DFT results

We ran r2SCAN on RuCuZn$_2$ (I4/mmm) and found that its bulk modulus is 171 GPa.

When TiMn$_7$Co$_{16}$Si$_8$ (Fm-3m) is calculated with r2SCAN, the bulk modulus is 234 GPa.

When Ti$_3$MnZn$_2$C (Fd-3m) is calculated with r2SCAN, the bulk modulus is 134 GPa.

We ran r2SCAN on GaPO$_4$ (Cmmm) and found that its bulk modulus is 249 GPa.